DFT results

Compound & Symmetry & Case & Functional & Remark & Ionization potential [eV] \\
\hline
Ba1 Bi2 F12 & P-1 & sheet, layer number N = 1 & rVV10 & - & 10.60 \\
Bi3 P1 S3 (010) & P21/m & 8.1 Å thick & r²SCAN & - & 5.09 \\
Cd1 O1 (10-11) & P63/mmc & 8.2 Å thick & r²SCAN & - & 6.09 \\
Bi1 Ga1 Sb2 Se6 & - & neutral missing antimony atom (V_Sb) (5-fold site) in a sheet, cell size N_atoms = 20 & r²SCAN & doubtful & 5.95 \\
O6 Sb1 Sr2 Y1 (11-20) & R-3 & 5.9 Å thick & r²SCAN & - & 5.67 \\
Cs1 Ga1 Se2 (001) & C2/c & 11.3 Å thick & PBEsol & - & 5.13 \\
O4 Ti1 V1 & - & (010) film, film thickness ca. 8 Å, Miller indices {100} in the underlying tetragonal lattice, S substitution at the outermost O positions & r²SCAN & - & 5.31 \\
Ba2MgF6 & - & (100) film, about 8 Å thick (on the ordered crystal's own axes) & N12 & - & 7.26 \\
YBiO3 & R-3 & (0001) surface, 9.8 Å film & PBEsol & - & 6.23 \\
F6 In1 Rh1 & C2/m & sheet, number of layers: 2 & SCAN & - & 7.75 \\
Ba1 Li2 Sb2 Sr1 (11-20) & P-3m1 & 7.2 Å thick & HISS & - & 3.95 \\
Ge1 Hf1 O4 (100) & P4/nbm & 7.6 Å thick & r²SCAN & - & 7.82 \\
Li1 S2 Sn1 (10-10) & R-3m & 4.3 Å thick & HSE06 & doubtful: a label or description may not fit the structure that was computed & 6.09 \\
Al1 Na1 P2 Se6 & C2 & sheet, number of layers: 2 & LDA & - & 6.20 \\
K1 Na1 Rb1 Sb1 (110) & F-43m & 8.6 Å thick & TASK & - & 1.68 \\
Cl2 H3 Rb5 (010) & C2/m & 4.3 Å thick & HSE06 & doubtful: the cells may differ in a second way, such as a distortion that only some of them made, so their differences needn't come from the stated change & 4.42 \\
As1 Sr1 (11-20) & P-6m2 & 12.0 Å thick & r²SCAN+SOC & - & 2.64 \\
Ag1 Mn1 O4 (010) & P21/c & 8.3 Å thick & r²SCAN+rVV10 & - & 6.66 \\
Na2 Pd1 Se2 (100) & Cmc21 & 3.7 Å thick & LDA & - & 4.31 \\
Cs1 H1 Se1 (010) & P21/m & 11.1 Å thick & N12-SX & - & 4.77 \\
Be1 Hg1 Mg1 S3 (11-20) & P3m1 & 3.9 Å thick & r²SCAN+rVV10 & - & 6.17 \\
Ga3 In3 S1 Te5 & - & sheet & LDA & doubtful & 5.36 \\
La1 Nb1 O4 (101) & I41/a & 4.9 Å thick & HSE06 & - & 7.71 \\
Cl2 Co2 O3 Te1 & - & sheet & PBEsol & - & 6.02 \\